PET-OMat-S+D3(BJ) (machine-learned potential) run on triclinic Cd2Mn2SSe3 (P1, #1) finished: K_0 = 53 GPa